Computed values

With DFT-r2SCAN, we obtain for Fe5Ni3 in Cmmm, #65 an average volume per atom of 11 Å³ per atom.